DFT results

According to PBEsol, calcium-doped wurtzite ZnO (8.33% of cation sites) ((0001) film, +2% biaxial strain, one Zn44Ca4O48 SQS, single-domain) (remark: not checked against measurements) has an elastic constant C11 of 186 GPa, an elastic constant C12 of 111 GPa, an elastic constant C13 of 98 GPa, an elastic constant C33 of 149 GPa and an elastic constant C44 of 39 GPa. At the r²SCAN+rVV10 level, scandium-doped wurtzite AlN (25% of cation sites) ((0001) film, +3% biaxial strain, one Al36Sc12N48 SQS, single-domain) (remark: not checked against measurements) shows an elastic constant C11 of 300 GPa, an elastic constant C12 of 124 GPa, an elastic constant C13 of 125 GPa, an elastic constant C33 of 175 GPa and an elastic constant C44 of 126 GPa. At the LDA level, wurtzite GaN ((0001) film at +3% biaxial strain, single domain) (remark: not checked against measurements) shows an elastic constant C11 of 313 GPa, an elastic constant C12 of 91 GPa, an elastic constant C13 of 87 GPa, an elastic constant C33 of 347 GPa and an elastic constant C44 of 100 GPa. According to r²SCAN+rVV10, boron-doped wurtzite Al0.75Sc0.25N (8.33% of cation sites) (cell and ions relaxed to zero stress, one Al32Sc12B4N48 SQS cell, single ferroelectric domain) (remark: not checked against measurements) has an elastic constant C11 of 304 GPa, an elastic constant C12 of 140 GPa, an elastic constant C13 of 123 GPa, an elastic constant C33 of 244 GPa and an elastic constant C44 of 101 GPa. At the r²SCAN level, lanthanum-doped wurtzite Al0.67Sc0.33N (16.7% of cation sites) ((0001) film, +3% biaxial strain, one Al24Sc16La8N48 SQS, single-domain) (remark: not checked against measurements) shows an elastic constant C11 of 195 GPa, an elastic constant C12 of 108 GPa, an elastic constant C13 of 108 GPa, an elastic constant C33 of 170 GPa and an elastic constant C44 of 86 GPa. At the r²SCAN+rVV10 level, polar orthorhombic (Pca21) ZrO2 with Ca on 3.12% of the cation sites and compensating vacancies on 1.56% of the O sites ((111) film at -1% biaxial strain, one quasi-random Zr31CaO63 cell, single domain, axis 1 the long one and 3 along the polarization as counted from fluorite) (remark: not checked against measurements) shows an elastic constant C11 of 386 GPa, an elastic constant C22 of 379 GPa, an elastic constant C33 of 370 GPa, an elastic constant C23 of 127 GPa, an elastic constant C13 of 123 GPa and an elastic constant C12 of 158 GPa. According to PBEsol, wurtzite GaN co-doped with Mg (16.7% of cation sites) and Ta (8.33% of cation sites) (cell and ions relaxed to zero stress, one Ga36Mg8Ta4N48 SQS cell, single ferroelectric domain) (remark: not checked against measurements) has an elastic constant C11 of 290 GPa, an elastic constant C12 of 121 GPa, an elastic constant C13 of 98 GPa, an elastic constant C33 of 293 GPa and an elastic constant C44 of 77 GPa. At the HSE06 level, indium-doped wurtzite Al0.67Sc0.33N (2.08% of cation sites) (cell and ions relaxed to zero stress, one Al31Sc16InN48 SQS cell, single ferroelectric domain) (remark: not checked against measurements) shows an elastic constant C11 of 311 GPa, an elastic constant C12 of 148 GPa, an elastic constant C13 of 133 GPa, an elastic constant C33 of 208 GPa and an elastic constant C44 of 103 GPa. According to PBEsol, polar orthorhombic ZrO2 (space group 29) with cation-site Mg at 6.25% and compensating O vacancies on 3.12% of the O sublattice ((111)-oriented film, ε = 0% (biaxial), one Zr30Mg2O62 special quasirandom structure, monodomain, x1 along the long cell axis, x3 along P referenced to fluorite) (remark: not checked against measurements) has an elastic constant C11 of 317 GPa, an elastic constant C22 of 363 GPa, an elastic constant C33 of 368 GPa, an elastic constant C23 of 129 GPa, an elastic constant C13 of 100 GPa and an elastic constant C12 of 140 GPa. According to LDA, polar orthorhombic (Pca21) ZrO2 with Sc on 12.5% of the cation sites and Nb on 12.5% of the cation sites (stress-free, one quasi-random Zr24Sc4Nb4O64 cell, single domain, axis 1 the long one and 3 along the polarization as counted from fluorite) (remark: not checked against measurements) has an elastic constant C11 of 384 GPa, an elastic constant C22 of 382 GPa, an elastic constant C33 of 365 GPa, an elastic constant C23 of 128 GPa, an elastic constant C13 of 117 GPa and an elastic constant C12 of 154 GPa. At the LDA level, wurtzite AlN co-doped with Ga (12.5% of cation sites) and Gd (12.5% of cation sites) (cell and ions relaxed to zero stress, one Al36Ga6Gd6N48 SQS cell, single ferroelectric domain) (remark: not checked against measurements) shows an elastic constant C11 of 316 GPa, an elastic constant C12 of 137 GPa, an elastic constant C13 of 121 GPa, an elastic constant C33 of 304 GPa and an elastic constant C44 of 88 GPa. According to HSE06, scandium-doped wurtzite AlN (25% of cation sites) (cell and ions relaxed to zero stress, one Al36Sc12N48 SQS cell, single ferroelectric domain) has an elastic constant C11 of 335 GPa, an elastic constant C12 of 149 GPa, an elastic constant C13 of 130 GPa, an elastic constant C33 of 246 GPa and an elastic constant C44 of 109 GPa. According to HSE06, wurtzite GaN with Be on 12.5% of the cation sites and compensating vacancies on 4.17% of the N sites (stress-free, one quasi-random Ga42Be6N46 cell, single domain) (remark: not checked against measurements) has an elastic constant C11 of 336 GPa, an elastic constant C12 of 124 GPa, an elastic constant C13 of 92 GPa, an elastic constant C33 of 368 GPa and an elastic constant C44 of 91 GPa. At the PBEsol level, wurtzite Al0.75Sc0.25N co-doped with Mg (2.08% of cation sites) and Si (2.08% of cation sites) (cell and ions relaxed to zero stress, one Al34Sc12SiMgN48 SQS cell, single ferroelectric domain) (remark: not checked against measurements) shows an elastic constant C11 of 309 GPa, an elastic constant C12 of 143 GPa, an elastic constant C13 of 127 GPa, an elastic constant C33 of 227 GPa and an elastic constant C44 of 97 GPa. According to LDA, lanthanum-doped wurtzite Al0.75Sc0.25N (8.33% of cation sites) ((0001) film, +3% biaxial strain, one Al32Sc12La4N48 SQS, single-domain) (remark: not checked against measurements) has an elastic constant C11 of 244 GPa, an elastic constant C12 of 125 GPa, an elastic constant C13 of 128 GPa, an elastic constant C33 of 159 GPa and an elastic constant C44 of 96 GPa. At the r²SCAN level, Pca2_1 HfO2:Si with 3.12% Si on the cation sublattice and 3.12% uncompensated O vacancies on the O sublattice (σ = 0, Hf31SiO62 SQS (one configuration), monodomain, direction 1 = longest axis, direction 3 = +P defined from the fluorite structure) (remark: not checked against measurements) shows an elastic constant C11 of 361 GPa, an elastic constant C22 of 392 GPa, an elastic constant C33 of 381 GPa, an elastic constant C23 of 130 GPa, an elastic constant C13 of 105 GPa and an elastic constant C12 of 138 GPa. According to LDA, wurtzite Al0.67Sc0.33N in which Ca replaces 2.08% of the cations and O replaces 2.08% of the anions (cell and ions relaxed to zero stress, one Al31Sc16CaN47O SQS cell, single ferroelectric domain) (remark: not checked against measurements) has an elastic constant C11 of 302 GPa, an elastic constant C12 of 159 GPa, an elastic constant C13 of 141 GPa, an elastic constant C33 of 174 GPa and an elastic constant C44 of 101 GPa. At the LDA level, polar orthorhombic Hf0.5Zr0.5O2 (space group 29) with cation-site Sr at 3.12% and compensating O vacancies on 1.56% of the O sublattice ((111)-oriented film, ε = -3% (biaxial), one Zr16Hf15SrO63 special quasirandom structure, monodomain, x1 along the long cell axis, x3 along P referenced to fluorite) (remark: not checked against measurements) shows an elastic constant C11 of 440 GPa, an elastic constant C22 of 387 GPa, an elastic constant C33 of 345 GPa, an elastic constant C23 of 124 GPa, an elastic constant C13 of 152 GPa and an elastic constant C12 of 193 GPa. According to LDA, wurtzite GaN co-doped with Ca (33.3% of cation sites) and Nb (16.7% of cation sites) (cell and ions relaxed to zero stress, one Ga24Ca16Nb8N48 SQS cell, single ferroelectric domain) (remark: not checked against measurements) has an elastic constant C11 of 190 GPa, an elastic constant C12 of 107 GPa, an elastic constant C13 of 93 GPa, an elastic constant C33 of 129 GPa and an elastic constant C44 of 52 GPa. At the LDA level, orthorhombic Pca2₁ ZrO2 (stress-free, single domain, axis 1 the long one and 3 along the polarization as counted from fluorite) (remark: not checked against measurements) shows an elastic constant C11 of 405 GPa, an elastic constant C22 of 394 GPa, an elastic constant C33 of 373 GPa, an elastic constant C23 of 133 GPa, an elastic constant C13 of 129 GPa and an elastic constant C12 of 167 GPa. At the HSE06 level, Pca2_1 Hf0.5Zr0.5O2:(Al,Sc) with 6.25% Al and 6.25% Sc on the cation sublattice and 3.12% charge-compensating V_O on the O sublattice (σ = 0, Hf14Zr14Al2Sc2O62 SQS (one configuration), monodomain, direction 1 = longest axis, direction 3 = +P defined from the fluorite structure) (remark: not checked against measurements; a more distorted form of the stress-free polar phase is lower) shows an elastic constant C11 of 313 GPa, an elastic constant C22 of 387 GPa, an elastic constant C33 of 387 GPa, an elastic constant C23 of 126 GPa, an elastic constant C13 of 95 GPa and an elastic constant C12 of 129 GPa. At the r²SCAN level, wurtzite AlN with In on 50% of the cation sites (stress-free, one quasi-random Al24In24N48 cell, single domain) (remark: not checked against measurements) shows an elastic constant C11 of 294 GPa, an elastic constant C12 of 123 GPa, an elastic constant C13 of 100 GPa, an elastic constant C33 of 299 GPa and an elastic constant C44 of 78 GPa. At the LDA level, wurtzite GaN with Zn on 8.33% of the cation sites and Ti on 8.33% of the cation sites ((0001) film at -2% biaxial strain, one quasi-random Ga40Zn4Ti4N48 cell, single domain) (remark: not checked against measurements) shows an elastic constant C11 of 368 GPa, an elastic constant C12 of 170 GPa, an elastic constant C13 of 121 GPa, an elastic constant C33 of 407 GPa and an elastic constant C44 of 81 GPa. At the LDA level, polar orthorhombic Hf0.5Zr0.5O2 (space group 29) with cation-site Gd at 6.25% and compensating O vacancies on 1.56% of the O sublattice ((111)-oriented film, ε = -3% (biaxial), one Hf15Zr15Gd2O63 special quasirandom structure, monodomain, x1 along the long cell axis, x3 along P referenced to fluorite) (remark: not checked against measurements) shows an elastic constant C11 of 429 GPa, an elastic constant C22 of 405 GPa, an elastic constant C33 of 377 GPa, an elastic constant C23 of 141 GPa, an elastic constant C13 of 175 GPa and an elastic constant C12 of 204 GPa. According to LDA, wurtzite GaN co-doped with Zn (16.7% of cation sites) and Si (16.7% of cation sites) ((0001) film, +2% biaxial strain, one Ga32Zn8Si8N48 SQS, single-domain) (remark: not checked against measurements) has an elastic constant C11 of 322 GPa, an elastic constant C12 of 107 GPa, an elastic constant C13 of 96 GPa, an elastic constant C33 of 360 GPa and an elastic constant C44 of 96 GPa. At the r²SCAN level, polar orthorhombic (Pca21) ZrO2 with La on 6.25% of the cation sites and Nb on 6.25% of the cation sites ((001) film at 0% biaxial strain, one quasi-random Zr28La2Nb2O64 cell, single domain, axis 1 the long one and 3 along the polarization as counted from fluorite) (remark: not checked against measurements) shows an elastic constant C11 of 303 GPa, an elastic constant C22 of 367 GPa, an elastic constant C33 of 359 GPa, an elastic constant C23 of 125 GPa, an elastic constant C13 of 91 GPa and an elastic constant C12 of 118 GPa. At the r²SCAN level, wurtzite ZnO with Mg on 33.3% of the cation sites ((0001) film at +1% biaxial strain, one quasi-random Zn32Mg16O48 cell, single domain) (remark: not checked against measurements) shows an elastic constant C11 of 203 GPa, an elastic constant C12 of 115 GPa, an elastic constant C13 of 103 GPa, an elastic constant C33 of 174 GPa and an elastic constant C44 of 47 GPa. At the LDA level, cation-codoped polar orthorhombic ZrO2 containing La (3.12% of cation sites) and Nb (3.12% of cation sites) (σ = 0, Zr30LaNbO64 SQS (one configuration), monodomain, direction 1 = longest axis, direction 3 = +P defined from the fluorite structure) (remark: not checked against measurements) shows an elastic constant C11 of 383 GPa, an elastic constant C22 of 386 GPa, an elastic constant C33 of 358 GPa, an elastic constant C23 of 133 GPa, an elastic constant C13 of 123 GPa and an elastic constant C12 of 161 GPa. According to r²SCAN+rVV10, polar orthorhombic Hf0.5Zr0.5O2 (space group 29) with cation-site Be at 3.12% and compensating O vacancies on 1.56% of the O sublattice ((001)-oriented film, ε = -2% (biaxial), one Zr16Hf15BeO63 special quasirandom structure, monodomain, x1 along the long cell axis, x3 along P referenced to fluorite) (remark: not checked against measurements) has an elastic constant C11 of 424 GPa, an elastic constant C22 of 386 GPa, an elastic constant C33 of 401 GPa, an elastic constant C23 of 137 GPa, an elastic constant C13 of 127 GPa and an elastic constant C12 of 183 GPa. At the r²SCAN level, polar orthorhombic ZrO2 (space group 29) with cation-site Zn at 3.12% and compensating O vacancies on 1.56% of the O sublattice ((111)-oriented film, ε = -2% (biaxial), one Zr31ZnO63 special quasirandom structure, monodomain, x1 along the long cell axis, x3 along P referenced to fluorite) (remark: not checked against measurements) shows an elastic constant C11 of 380 GPa, an elastic constant C22 of 382 GPa, an elastic constant C33 of 375 GPa, an elastic constant C23 of 130 GPa, an elastic constant C13 of 121 GPa and an elastic constant C12 of 154 GPa. According to r²SCAN+rVV10, wurtzite AlN doped with Ca on 18.8% of cation sites and charge-compensated by vacancies on 6.25% of the N sites (cell and ions relaxed to zero stress, one Al39Ca9N45 SQS cell, single ferroelectric domain) (remark: not checked against measurements) has an elastic constant C11 of 268 GPa, an elastic constant C12 of 122 GPa, an elastic constant C13 of 97 GPa, an elastic constant C33 of 222 GPa and an elastic constant C44 of 87 GPa. According to PBEsol, polar orthorhombic (Pca21) HfO2 with La on 12.5% of the cation sites, Ti on 6.25% of the cation sites and compensating vacancies on 3.12% of the O sites (stress-free, one quasi-random Hf26La4Ti2O62 cell, single domain, axis 1 the long one and 3 along the polarization as counted from fluorite) (remark: not checked against measurements; the polar phase is strongly distorted) has an elastic constant C11 of 249 GPa, an elastic constant C22 of 338 GPa, an elastic constant C33 of 324 GPa, an elastic constant C23 of 130 GPa, an elastic constant C13 of 75 GPa and an elastic constant C12 of 118 GPa.